Calculated properties

- clean GaAs(111)B-(2×2) surface, reaction Zn(CH3)2(g) → ZnCH3* + CH3* (dissociative adsorption) at two atoms of one trimer (bare As and bare As), surface cell area 1.66 nm²: r²SCAN+rVV10 (remark: this method missed its lab check on barriers) forward reaction barrier from the adsorbed state 0.84 eV, apparent barrier referenced to separated reactants 0.47 eV, backward reaction barrier 1.33 eV, maximum uphill energy along the reaction pathway, from any state to any later one 0.84 eV
- amorphous Ga-Zn oxide (Ga:Zn = 1:1), Zn atom (neighbours O at 1.92, 2.11 and 2.14 Å; H at 1.57 Å; nearest metal Ga at 2.85 Å; 1.57 Å from the defect) at an O vacancy holding one H (charge -1; as H on metal; the missing O was bonded to 1 Ga and 2 Zn; nearest metals Zn at 1.5 Å, Zn at 2.1 Å, Ga at 2.7 Å, Ga at 2.9 Å and Ga at 3.4 Å): r2SCAN meta-GGA (remark: such values missed their lab check; a learned potential made the glass; metals trap two of the electrons) zinc-67 quadrupolar coupling C_Q -31.6 MHz, EFG tensor asymmetry 0.66
- amorphous indium zinc oxide with an atomic In:Zn ratio of 1:2, O atom (bonded to 1 In and 3 Zn; 2.87 Å from the defect) at an O vacancy holding one H (charge +1; as H on metal; the missing O was bonded to 3 In and 2 Zn; nearest metals Zn at 1.9 Å, In at 2.1 Å, In at 2.5 Å, In at 2.7 Å and Zn at 2.7 Å): LAK on r²SCAN geometries (remark: such values missed their lab check; a learned potential made the glass) ¹⁷O NMR quadrupolar coupling parameter C_Q 1.90 MHz
- gaseous LaCl3(py), name: trichloro(pyridine)lanthanum: r²SCAN-D4//ωB97X-D3(BJ) (remark: not checked against measurements) ionisation energy (vertical) 9.51 eV, adiabatic IP 9.16 eV, EA_v 1.03 eV, AEA 1.59 eV, vertical detachment energy of the anion 1.93 eV
- a bilayer of MoSSe (S-Mo-Se from the bottom) on MoSSe (Se-Mo-S from the bottom) sliding from AbA BcB to AbA CaC stacking, under a vertical pressure of 4 GPa, sites lettered from the bottom, anions in capitals: rev-vdW-DF2 (remark: not checked against measurements; sensitive to the choice of valence shells) γ$_{DW}$ (shear, Frenkel-Kontorova) 1.466 eV/nm, energy per unit length of a tensile strain soliton (FK model) 2.352 eV/nm, tensile domain wall thickness in the FK model 3.86 nm
- MgZnSe2 (space group P-4m2), B on Zn's site, an ordered alloy: r²SCAN+rVV10 Bader charge of the B atom in charge state +1 0.83 e, Bader charge of the B atom in charge state -1 -0.04 e
- H interstitial in 3:1:2 (In:Hf:Zn) amorphous In-Hf-Zn oxide, q = -1, H–Zn = 1.66 and 1.70 Å, nearest O at 2.63 Å from H: r2SCAN meta-GGA (remark: a learned potential made the glass; this method's wavenumbers just missed their lab check) harmonic ν$_{max}$ of H 1510 1/cm, Bader net charge on hydrogen -0.42 e
- Sr/Sn co-substituted wurtzite GaN with cation-site fractions of 16.7% Sr and 16.7% Sn, fully relaxed, single Ga$_{32}$Sr$_{8}$Sn$_{8}$N$_{48}$ SQS: HSE06 on r²SCAN+rVV10 geometries (remark: this method missed its lab check) theoretical energy band gap (counting any defect levels) 1.26 eV
- a 5-atom Mn cluster on bare wurtzite ZnO(10-10), unreacted with the surface: r²SCAN+rVV10 (remark: this method missed its lab check; the flat form isn't level) total energy difference, heaped or upright configuration minus flat-lying configuration 0.74 eV
- Cu(hfac)(vtms) adsorbed on Al/Cu-terminated η2-CuAl(001) (axes b < c < a), hfac: hexafluoroacetylacetonate, vtms: vinyltrimethylsilane, SiC5H12: optB88-vdW//rev-vdW-DF2 (remark: the same calculation in rev-vdW-DF2 missed its lab check) adsorption energy ΔE$_{ads}$ (exothermic negative) -4.07 eV, E$_{f}$ vs. Cu(s), CH$_{4}$(g), SiH$_{4}$(g), H$_{2}$O(g), HF(g) and H$_{2}$(g) 8.48 eV
- Zn substituting for Ta in amorphous Ru$_{50}$Ta$_{50}$, avg. over sites: PBEsol on r²SCAN geometries (remark: not checked against measurements; a learned potential made the glass; only 2 sites gave a value; sites were chosen for an easy hop of the host's atom) solute–vacancy binding energy for an adjacent Ta vacancy (positive = attraction) 0.01 eV, E$_{m}$ into a neighbouring V_Ta 0.14 eV
- an extra Ni atom in amorphous SiO2 of low density, mean over cells' lowest sites: PBEsol on r²SCAN geometries (remark: not checked against measurements; the glass is a bond-switching model) double donor level (2+/1+) above E$_{v}$ 0.55 eV, donor level (1+/0) above E$_{v}$ 2.95 eV, acceptor level (0/1−) above E$_{v}$ 4.74 eV
- amorphous Ga-Zn oxide (Ga:Zn = 2:1), O atom (bonded to 3 Ga; 3.39 Å from the defect) at an O vacancy holding one H (charge +1; as H on metal; the missing O was bonded to 3 Ga; nearest metals Ga at 1.8 Å, Ga at 1.9 Å, Ga at 2.9 Å, Ga at 3.5 Å and Zn at 3.5 Å): r2SCAN meta-GGA (remark: such values missed their lab check; a learned potential made the glass) ¹⁷O NMR quadrupolar coupling parameter C_Q 3.05 MHz, EFG tensor asymmetry 0.19
- isolated slab with 6 metal-atom layers built from bulk P42/nmc ZrO$_{2}$ in the (110) orientation, indexed using lattice constants 3.6 × 3.6 × 5.2 Å, double-sided O adsorption as peroxo species, +1 O per face per lateral cell of 26 Å²: one-shot HSE06 on r²SCAN+rVV10 orbitals and geometries (remark: not checked against measurements; the bare film is only metastable; it may have no barrier to the lower form; only metastable) adsorption energy per O atom as peroxide, relative to the bare film and O$_{2}$ (negative if favorable) 0.041 eV, change in ionization potential relative to the bare film (from the bulk VBM, averaged over both surfaces) -0.01 eV
- BN (space group F$\bar{4}$3m, no. 216), Ga on B's site at the perfect screw dislocation, Burgers vector 1/2⟨110⟩, line along ⟨110⟩, lowest-energy core found, one defect per 10.2 Å of dislocation line: HSE06 on r²SCAN geometries (remark: the same calculation in r2SCAN missed its lab check in Si) binding energy to the dislocation in charge state 0 (positive = attractive) 1.08 eV
- tetragonal SrTiO3 (space group I4/mcm), Os on Ti's site, charge +1, spin 3/2, about C1 symmetry, nucleus: O with 1 Os at 1.93 Å, 1 Ti at 2.05 Å and 2 Sr at 2.66 to 2.76 Å, 1.93 Å from the atom with the most spin, mean of 2 alike: HSE06 hybrid DFT (remark: some of the distortion may be the host's own) integrated p spin density inside the atomic PAW sphere 0.108 electrons
- Au (space group Fm-3m), free-standing 1.19 nm thick (111) film, 5 atomic layers, with 6.8 O atoms/nm² adsorbed in an ordered layer on the top face, 300 K, current along [1-21]: PBEsol on rescaled r²SCAN geometries (remark: not checked against measurements; partly reconstructed from the ideal cut) Sharvin conductance per width G$_{Sh}$/W at a Fermi-level offset of -0.2 eV 9.76 G₀/nm, Sharvin conductance per width G$_{Sh}$/W at a Fermi-level offset of -0.1 eV 9.66 G₀/nm, Sharvin conductance per width G$_{Sh}$/W at a Fermi-level offset of +0.1 eV 9.07 G₀/nm, Sharvin conductance per width G$_{Sh}$/W at a Fermi-level offset of +0.2 eV 9.02 G₀/nm
- TiSi2 (space group Fddd), free-standing 1.24 nm thick (010) film, with a the shortest axis and c the longest, 18 atomic layers, both faces Si-terminated and cut 0.72 Å above the next Ti layer, with 4.9 N atoms/nm² adsorbed in an ordered layer on the top face: r2SCAN meta-GGA (remark: partly reconstructed from the ideal cut) Fermi-level DOS normalized per conductor atom 0.343 states/(eV atom)
- B1 MgO with 2 of its Mg atoms replaced by Y and 1 Mg site left vacant, in 16 formula units, lowest-energy configuration found, zero stress, space group C2, pseudocubic axes with a ≤ b ≤ c: PBEsol on r²SCAN+rVV10 geometries (remark: this method missed its lab check) electronic dielectric constant along a 3.42, ion-clamped dielectric constant along b 3.42, ε$_{∞}$ along c 3.42
- Rh (space group Fm-3m), randomly placed Ga atoms on Rh sites, 12.0 per 100 lattice sites: r²SCAN on PBEsol geometries g(E$_{F}$), electronic density of states per atom at the Fermi level 1.1 states/(eV atom)
- near-interfacial V_O defect with one S atom added, a-HfO$_{2}$ on a-InGaZn$_{4}$O$_{7}$, distance from interface 1 into the amorphous HfO$_{2}$: 0.2 Å: HSE06 hybrid DFT (remark: one site in one model; a metastable level; the defect moves or rebonds away from this site; includes a wider rearrangement of the stack; an unsure charge correction; its depth differs with its charge; this method missed its lab check) (+5/+4) charge transition level above the a-InGaZn$_{4}$O$_{7}$ VBM 1.58 eV
- H-terminated Si$_{0.5}$Ge$_{0.5}$(100)-(2×1), one H per dimer atom, with added O at 1.6 nm⁻², recoil ejection of SiO2 from the surface, kick along the outward normal to the group SiO2 as a whole with ligands that it shared with its neighbours, which has 1 Si-Si, 1 Si-Ge and 2 O-Si bonds to the surface and whose Si lies 2.70 Å below the highest atom, 1.22 nm² cell at 0 K: RPBE on r²SCAN geometries (remark: not checked against measurements) energy to remove a neutral SiO$_{2}$ fragment to infinity without any relaxation 9.98 eV
- GaN(10-10), with one NH2 on each top Ga and one H on each top N, band of the bend of NH bonded to Ga and Hf (one mode per cell) at the reacting site after the step N-H* + HfCl4 → N-HfCl3* + HCl, 1.0 nm² cell: DFT (PBEsol) (remark: not checked against measurements; the product may have lower forms) absolute IR intensity A per cell (E-field perpendicular to the surface) 27 km/mol
- NiSi (space group Pnma, no. 62), randomly placed F atoms on Si sites, Si-site fraction 24%, overall site fraction 12.0/100, no phonons, direction-averaged: PBEsol + Kubo-Greenwood (remark: the lattice partly rebuilt itself on relaxing; a cell changed shape, which a film might not allow; not fully relaxed) residual electrical resistivity 201 μΩ·cm, residual resistivity per unit defect concentration 17 μΩ cm per % of sites
- amorphous In-Ga-Zn oxide (In:Ga:Zn = 1:2:1), Ga atom (bonded to 5 O; 3.73 Å from the defect) at an O vacancy with one H 3.9 Å away (charge -1; as H on metal; the missing O was bonded to 1 In and 2 Ga; the metals nearest to the vacant site are In at 1.4 Å, Ga at 1.7 Å, Zn at 2.2 Å, Ga at 2.8 Å and Zn at 3.6 Å): HSE06 on r²SCAN geometries (remark: such values missed their lab check; a learned potential made the glass; metals trap two of the electrons, and in HSE06 such forms are almost never as stable as charge +1) C_Q(⁷¹Ga) -17.3 MHz
- MgO (space group Fm-3m), Li on Mg's site next to Ti on Mg's site, charge +1, atom: Li with 6 O at 2.06 to 2.25 Å, part of the defect: r²SCAN ΔSCF (remark: such values missed their lab check, which had only other elements) Li 1s core-level binding energy shift relative to substitutional Li on the Mg site in charge state -1 0.85 eV, initial-state term of ΔE$_{B}$(Li 1s) (reference: Li on the Mg site, defect charge -1) 0.87 eV, Li 1s XPS shift due to final-state effects (referenced to lithium substituting for magnesium in the -1 charge state) -0.02 eV
- single He atom inserted into amorphous Ta$_{36}$Si$_{14}$N$_{50}$, in one cell, at the most stable site, with nearby atoms N 2.31, Ta 2.34, N 2.35, N 2.44, N 2.45, Ta 2.73 Å away: r2SCAN meta-GGA (remark: a most stable site has a host atom moved to another place, and a lower one may have been missed; a learned potential made the glass) lowest of the three normal-mode frequencies of helium in a rigid host 298 1/cm, median of the three helium vibration frequencies in the frozen-host approximation 348 1/cm, vibration frequency of the stiffest of the three helium modes in a static host 557 1/cm
- α-cristobalite SiO2(101) with 4.9 single silanols per nm², reaction O-WCl5* + NH3 → O-WCl4(NH2)* + HCl (co-reactant's ligand exchange; following O-H* + WCl6 → O-WCl5* + HCl; the grafted W is bonded to one O of the surface), 1.63 nm² cell: r²SCAN+rVV10 (remark: this method missed its lab check on barriers) barrier height ΔE‡ referenced to the adsorbed reactant state 1.10 eV, E(TS) − E(separated reactants) 0.40 eV, reverse activation energy relative to the adsorbed products 0.77 eV
- Ta_Al in RuAl(110) (Al/Ru-terminated, site depth 4.2 Å): RPBE on rescaled rev-vdW-DF2 geometries (remark: the same calculation in rev-vdW-DF2 missed its lab check on pure metals) substitutional formation energy E$_{form}$ (Ta supplied by solid tantalum, Al removed to solid aluminum) -0.47 eV
- single Ni atom adsorbed on monolayer WS$_{2}$: rev-vdW-DF2 (remark: the same calculation in r2SCAN+rVV10 missed its lab check on barriers) ΔE$_{hop}$, easy direction 0.885 eV
- Ag (space group Fm-3m), Sn migration by the vacancy mechanism, path: the lowest for long-range travel, on Ag's site, paired with a vacancy of Ag: DFT (PBEsol) (remark: a rival form or path lies close; this method missed its lab check) activation volume for migration (positive when the barrier increases with pressure) 2.9 Å^3, minimum ∂E$_{m}$/∂ε$_{biax}$ over orientations, (111) plane, tensile strain positive -29 meV/%, strain derivative of the migration barrier for biaxial strain in the (111) plane (tensile positive), maximum over orientations -20 meV/%, (∂E$_{m}$/∂ε)_min over orientations, uniaxial stress along [100], tension positive -59 meV/%, upper limit over orientations of the slope of hopping barrier versus tensile strain, uniaxial loading along [100] 25 meV/%
- reaction Cu(hfac)2* → Cu(hfac)* + hfac* on Al-terminated θ-CuAl2(001) precovered with 21.9 Cu per nm², 1.83 nm² cell, hfac: hexafluoroacetylacetonate: optB88-vdW//rev-vdW-DF2 (remark: the same calculation in rev-vdW-DF2 missed its lab check on clean surfaces' barriers; the surface itself rearranges; the layer rearranges into a lower form than its reference; it may split as it lands; counts from the reactant's rearranged layer; the layer is metastable; only an estimate, as no saddle converged) activation energy from the adsorbed reactant 0.53 eV